{"formula": "monoclinic ZrO2", "case": "Va_O-Va_O, charge +1, spin 1/2, on the O site with 4 Zr at a mean 2.21 Å and the O site with 3 Zr at a mean 2.09 Å, about C1 symmetry, nucleus: Zr with 6 O at 2.03 to 2.26 Å, with the most spin", "xc": "HSE06", "remark": "hardly checked against measurements for such a metal; much of the isotropic part may be the PAW potential's error; the isotropic part is numerically unsure by about 3 MHz; the orbital term is left out, and may be large; the isotropic part lacks core polarization", "A(⁹¹Zr) principal value (smallest in magnitude) [MHz]": -53.0, "intermediate-magnitude principal value of the ⁹¹Zr hyperfine tensor [MHz]": -60.5, "⁹¹Zr principal hyperfine coupling constant of largest magnitude [MHz]": -95.4}